gas-phase reaction MoOF4 + cyclo[NHSiH2NHSiH2] → MoO(cyclo[NSiH2NHSiH2])F3 + HF, second reactant: a molecular model of a silazane ring of two Si; surface modeled: silicon nitride
functional: PW6B95-D3(BJ)//ωB97X-D3(BJ)
remark: not checked against measurements; a structure keeps a stray imaginary mode
ΔrH(298 K): 12.5 kJ mol⁻¹

Ru(C6H6)(chd) adsorbed on Ru(0001) precovered with 1.3 C6H6 per nm², 1.59 nm² cell, chd: 1,3-cyclohexadiene
functional: r2SCAN+rVV10//rev-vdW-DF2
remark: the same calculation in rev-vdW-DF2 missed its lab check on clean surfaces
E_ads (negative if bound): -1.55 eV
ΔΔE_ads vs. clean surface (positive = weaker binding): 0.60 eV

bare Mo(110) as against amorphous HfO2 with 6.7 × 10¹⁴ OH/cm², initial uptake of MoO2Cl2 after the inhibitor acetylacetone (enol) (100 Pa; a full layer wherever it stays), 10 Pa precursor partial pressure
functional: transition-state theory on optB88-vdW//r2SCAN+rVV10 (no better than guessing on published processes)
remark: r2SCAN+rVV10 missed its lab check on sticking probabilities; first steps on ideal surfaces, not a film's selectivity; one patch of a glass that a learned potential made; this approach missed its lab check on selectivity; uptake on HfO2 is rough; uptake on Mo(110) is rough
log10(R_Mo(110)/R_HfO2) for uptake at 250 °C: 1.6

monoclinic HfO2, nitrogen-on-oxygen substitution paired with an aluminum-on-hafnium substitution, charge +1, spin 1/2, on the O site with 3 Hf at a mean 2.08 Å, about C1 symmetry, nucleus: O with 3 Hf at 2.05 to 2.13 Å, 2.64 Å from the atom with the most spin
functional: DD-PBE0 on HSE06 geometries
remark: this charge is never the stable one
¹⁷O isotropic hyperfine coupling constant: -13.1 MHz
anisotropic ¹⁷O hyperfine coupling constant b (A∥ = a + 2b): -3.13 MHz
Voronoi spin population of the atom: 0.020 electrons

the gas-phase dissociative ionization e⁻ + RuS3 → RuS2 + S⁺ + 2 e⁻
functional: B2GP-PLYP-D3(BJ)//ωB97X-D3(BJ)
remark: not checked against measurements; a ground state's spin is unsure
thermodynamic threshold energy at 0 K: 15.02 eV

1,3-dimethylimidazol-2-ylidene adsorbed on bare θ-TaN(0001), ending in Ta, coverage 1.12 per nm², intact
functional: vdW-DF2
remark: the same calculation in r2SCAN+rVV10 missed its lab check; the surface is metastable, as it has a lower form
adsorption energy E_ads (negative = exothermic): -3.08 eV

SiCl3OCH3(ads) on TaSi2(10-12) with Si termination
functional: rev-vdW-DF2
ΔZPE_ads: 0.02 eV
Bader charge on the adsorbate (net): -0.05 e
ΔWF on adsorption, 1.53 nm² per adsorbate: -0.12 eV
highest harmonic wavenumber of the adsorbate: 3028 cm⁻¹

O vacancy near the interface of SiO2 on the polar faces of GaN, interface 1 between GaN (Ga face, (0001)) and amorphous SiO2, 5.8 Å into the SiO2, 2 Si nearest neighbours
functional: HSE
remark: one site in one model; includes a wider rearrangement of the stack; not converged with the cell's size; this method missed its lab check
effective U for charge state +1: -1.59 eV

hydrogenated amorphous silicon carbonitride (SiCN:H) with 21% H (modelled as Si46N32C26H28), reaction Si-N + NH3 → Si-NH2 + H-N of one molecule with one Si-N bond, at one 1.86 Å bond picked as typical, with the attacked Si bonded to 2 N and 2 C, and the leaving N to 3 Si at angles of 117° and 128° to the bond
functional: r2SCAN on r2SCAN+rVV10 geometries
remark: barely checked against measurements; the glass is a bond-switching model; other bonds change too; this glass's gap and easiest reactions may be those of defects; probably about 0.2 eV too low, to judge by coupled cluster on molecules; a higher saddle may lie on the way
Ea (from the molecule's lowest state next to the bond): 3.15 eV

amorphous InGaZnO4 with 6.9 OH per nm², reaction O-H* + Ru(tmm)(CO)3 → O-Ru(CO)3(tmm·H)* (Ru(tmm)(CO)3 = tricarbonyl(trimethylenemethane)ruthenium) at a full inhibitor layer of butanethiol (bound by BuSH + OH* → C4H9S* + H2O; 5.2 per nm²), 1.16 nm² cell, gas at 10 Pa
functional: transition-state theory on r2SCAN+rVV10
remark: not checked against measurements; from a constrained structure, not a true saddle; one patch of a glass that a learned potential made; the slab has a lower form; with estimated vibrations
log₁₀ of the Arrhenius prefactor for the surface reaction starting from the adsorbed state, in s⁻¹, at 250 °C: 12.9
decadic logarithm of the rate coefficient in s⁻¹ for reaction out of the adsorbed state at 250 °C: -35.3

SiH3SiH2* decomposition to SiH3* + SiH2* on an Ni-terminated δ-Ni2Si(100) slab with axes labelled so that b < a < c
functional: harmonic transition-state theory on rev-vdW-DF2
remark: this method missed its lab check on barriers; the barrier may be too low, as DFT didn't follow the whole path
log10(k_rev/s⁻¹) at 300 °C, per site at unit coverages: 6.7

wurtzite GaN, interstitial molybdenum atom, lowest-energy configuration for each charge state
functional: DD-r2SCAN
remark: not checked against measurements
E(3+/2+) - E_VBM: 1.81 eV
pressure derivative of the (+3/+2) level position above the valence-band maximum: -7 meV/GPa
d[EC − ε(+3/+2)]/dP: 44 meV/GPa